DFT results

At the scalar-relativistic r2SCAN level, a free pair of neutral aluminum and iodine atoms (μ < 0 if I is δ−, lowest-energy electronic solution found) shows a μ at 1.2 Å separation of 3.79 D, a μ at 1.3 Å separation of 3.57 D, a μ at 1.4 Å separation of 3.41 D, a μ at 1.5 Å separation of 3.26 D, a μ at 1.6 Å separation of 3.10 D and a μ at 1.8 Å separation of 2.58 D.
According to PBE0-D3(BJ), gaseous Ta(nBu)Cl4 has a dipole moment μ of 1.98 D, a HOMO eigenvalue of -8.26 eV, a theoretical HOMO–LUMO gap of 5.13 eV, an E$_{ZPVE}$ of 333.8 kJ mol⁻¹, an absolute entropy at 298 K (standard state) of 501 J/(mol K) and a harmonic wavenumber of the strongest infrared band of 364 cm-1.
At the ωB97X-D3(BJ) level, gaseous AlCl2 shows a molecular dipole moment of 1.52 D.
According to scalar-relativistic r2SCAN, an isolated pair of neutral Ba and Au atoms (lowest electronic state found, positive if the Au end is positive) has a μ at 0.4 Å separation of -3.91 D, a μ at 0.45 Å separation of -2.94 D, a μ at 0.5 Å separation of -0.75 D, a μ at 0.6 Å separation of -2.32 D, a μ at 0.7 Å separation of -1.77 D and a μ at 0.8 Å separation of 1.80 D.
At the scalar-relativistic r2SCAN level, a free pair of neutral aluminum and titanium atoms (μ < 0 if Ti is δ−, lowest-energy electronic solution found) shows a μ at 0.15 Å separation of -0.97 D, a μ at 0.2 Å separation of -0.32 D, a μ at 0.25 Å separation of 0.06 D, a μ at 0.3 Å separation of -0.17 D, a μ at 0.35 Å separation of 3.77 D and a μ at 0.4 Å separation of 3.95 D.
At the ωB97M-V without VV10//ωB97X-D3(BJ) level, gaseous Co(iPr-amd) (name: (N,N'-diisopropylacetamidinato)cobalt) shows a molecular dipole moment of 0.31 D.
According to PBE0-D3(BJ), gaseous WO2(NEt2)2 has a dipole moment μ of 5.12 D, a HOMO eigenvalue of -6.51 eV, a theoretical HOMO–LUMO gap of 5.75 eV, an E$_{ZPVE}$ of 747.6 kJ mol⁻¹, an absolute entropy at 298 K (standard state) of 570 J/(mol K) and a harmonic wavenumber of the strongest infrared band of 977 cm-1.
According to ωB97X-D3(BJ), gaseous Ti((CH3)3CNH)F3 has a molecular dipole moment of 3.75 D.
According to rev-vdW-DF2, gaseous Ga(C6H14NS)2Cl (C6H14NS has SMILES CN(C)CC(C)(C)[S-]) (from the crystal with space group P212121, 4 formula units per primitive cell, hypothetical packing copied from the In analogue) has a molecular dipole moment of 1.25 D, an average length of the Ga–Cl bonds of 2.246 Å, an average length of the Ga–S bonds of 2.263 Å and an average length of the Ga–N bonds of 2.411 Å.
According to scalar-relativistic r2SCAN, a free pair of neutral magnesium and rhenium atoms (μ < 0 if Re is δ−, lowest-energy electronic solution found) has a μ at 1.2 Å separation of -1.20 D, a μ at 1.3 Å separation of -1.09 D, a μ at 1.4 Å separation of 1.94 D, a μ at 1.5 Å separation of -0.61 D, a μ at 1.6 Å separation of -1.18 D and a μ at 1.8 Å separation of -1.25 D.
At the scalar-relativistic r2SCAN level, a free pair of neutral scandium and krypton atoms (μ < 0 if Kr is δ−, lowest-energy electronic solution found) shows a μ at 0.6 Å separation of 1.41 D, a μ at 0.7 Å separation of 1.96 D, a μ at 0.8 Å separation of 0.26 D, a μ at 0.9 Å separation of 1.18 D, a μ at 1 Å separation of 0.61 D and a μ at 1.1 Å separation of 0.87 D.
At the ωB97M-V without VV10//ωB97X-D3(BJ) level, gaseous GeH2Cl (name: chlorogermyl radical) shows a molecular dipole moment of 1.87 D.
At the ωB97M-V without VV10//ωB97X-D3(BJ) level, gaseous HfOF (name: fluorooxohafnium) shows a molecular dipole moment of 4.68 D.
According to scalar-relativistic r2SCAN, a free pair of neutral hydrogen and nickel atoms (μ < 0 if Ni is δ−, lowest-energy electronic solution found) has a μ at 0.05 Å separation of 0.35 D, a μ at 0.07 Å separation of 0.42 D, a μ at 0.1 Å separation of 0.42 D, a μ at 0.125 Å separation of 0.42 D, a μ at 0.15 Å separation of 0.44 D and a μ at 0.2 Å separation of 0.51 D.
According to ωB97M-V without VV10//ωB97X-D3(BJ), gaseous Ge(OAc)2 (name: bis(acetato)germanium) has a molecular dipole moment of 1.62 D.
At the scalar-relativistic r2SCAN level, an isolated pair of neutral Au and Pb atoms (lowest electronic state found, positive if the Pb end is positive) shows a μ at 1.6 Å separation of 0.43 D, a μ at 1.8 Å separation of 0.35 D, a μ at 2 Å separation of 0.45 D, a μ at 2.2 Å separation of 0.72 D and a μ at 2.4 Å separation of 1.17 D.
According to ωB97X-D3(BJ), gaseous MoO(OSiH2OSiH2Cl)Cl3 has a molecular dipole moment of 3.30 D.
According to rev-vdW-DF2, gaseous MnC8H28N2Si4, the monomer of Mn2(C4H14NSi2)4 (C4H14NSi2 has SMILES C[SiH](C)[N-][SiH](C)C) (from the crystal with space group P-1, 1 formula unit per primitive cell) (remark: the crystal's bond lengths may be wrong, to judge by measurements) has a molecular dipole moment of 0.09 D.
According to PBE0-D3(BJ), gaseous SnCl(OH)3 has a dipole moment μ of 1.29 D, a HOMO eigenvalue of -9.35 eV, a theoretical HOMO–LUMO gap of 7.20 eV, an E$_{ZPVE}$ of 106.9 kJ mol⁻¹, an absolute entropy at 298 K (standard state) of 396 J/(mol K) and a harmonic wavenumber of the strongest infrared band of 3891 cm-1.
At the scalar-relativistic r2SCAN level, a free pair of neutral lithium and vanadium atoms (μ < 0 if V is δ−, lowest-energy electronic solution found) shows a μ at 0.3 Å separation of 0.44 D, a μ at 0.35 Å separation of 1.64 D, a μ at 0.4 Å separation of 1.78 D, a μ at 0.45 Å separation of 1.98 D, a μ at 0.5 Å separation of 2.22 D and a μ at 0.6 Å separation of 2.66 D.
According to PBE0-D3(BJ), gaseous TaCl4(Me-amd) (Me-amd: N,N'-dimethylacetamidinato) has a dipole moment μ of 6.89 D, a HOMO eigenvalue of -7.20 eV, a theoretical HOMO–LUMO gap of 4.29 eV, an E$_{ZPVE}$ of 359.0 kJ mol⁻¹, an absolute entropy at 298 K (standard state) of 557 J/(mol K) and a harmonic wavenumber of the strongest infrared band of 1585 cm-1.
According to PBE0-D3(BJ), gaseous HfCp2(NMe2)2 has a dipole moment μ of 0.82 D, a HOMO eigenvalue of -5.22 eV, a theoretical HOMO–LUMO gap of 4.89 eV, an E$_{ZPVE}$ of 874.0 kJ mol⁻¹, an absolute entropy at 298 K (standard state) of 576 J/(mol K) and a harmonic wavenumber of the strongest infrared band of 2948 cm-1.
At the scalar-relativistic r2SCAN level, a free pair of neutral hydrogen and potassium atoms (μ < 0 if K is δ−, lowest-energy electronic solution found) shows a μ at 0.25 Å separation of -0.38 D, a μ at 0.3 Å separation of 2.26 D, a μ at 0.35 Å separation of 2.74 D, a μ at 0.4 Å separation of 2.95 D, a μ at 0.45 Å separation of 3.00 D and a μ at 0.5 Å separation of 2.93 D.
According to ωB97M-V without VV10//ωB97X-D3(BJ), gaseous NHiPr (name: isopropylaminyl radical) has a molecular dipole moment of 1.97 D.
At the PBE0-D3(BJ) level, gaseous CuCp(SMe2) shows a dipole moment μ of 4.89 D, a HOMO eigenvalue of -5.31 eV, a theoretical HOMO–LUMO gap of 4.88 eV, an E$_{ZPVE}$ of 421.2 kJ mol⁻¹, an absolute entropy at 298 K (standard state) of 445 J/(mol K) and a harmonic wavenumber of the strongest infrared band of 783 cm-1.
At the ωB97M-V without VV10//ωB97X-D3(BJ) level, gaseous SnClBr2 (name: dibromochlorotin) shows a molecular dipole moment of 1.80 D.
At the rev-vdW-DF2 level, gaseous Mo(C5H12N2S)2(CO)4 (C5H12N2S has SMILES CN(C)C(=S)N(C)C) (from the crystal with space group P-1, 2 formula units per primitive cell) shows a molecular dipole moment of 10.94 D, an average length of the Mo–C bonds of 1.993 Å and an average length of the Mo–S bonds of 2.619 Å.
At the ωB97M-V without VV10//ωB97X-D3(BJ) level, gaseous HfHF2 (name: difluorohydridohafnium) shows a molecular dipole moment of 0.22 D.
According to ωB97X-D3(BJ), gaseous CoH(OH)(CO)2(NO) (remark: spin-contaminated) has a molecular dipole moment of 2.45 D.
At the scalar-relativistic r2SCAN level, a free pair of neutral chromium and manganese atoms (μ < 0 if Mn is δ−, lowest-energy electronic solution found) shows a μ at 0.2 Å separation of 0.41 D, a μ at 0.25 Å separation of 0.31 D, a μ at 0.3 Å separation of 0.12 D, a μ at 0.35 Å separation of 0.03 D, a μ at 0.4 Å separation of 0.39 D and a μ at 0.45 Å separation of 0.29 D.
According to ωB97M-V without VV10//ωB97X-D3(BJ), gaseous TaCl4(dmp) (name: tetrachloro(3-dimethylaminopropyl)tantalum) has a molecular dipole moment of 5.05 D.
At the PBE0-D3(BJ) level, gaseous ZrPhCl3 shows a dipole moment μ of 2.67 D, a HOMO eigenvalue of -7.80 eV, a theoretical HOMO–LUMO gap of 5.30 eV, an E$_{ZPVE}$ of 245.6 kJ mol⁻¹, an absolute entropy at 298 K (standard state) of 465 J/(mol K) and a harmonic wavenumber of the strongest infrared band of 421 cm-1.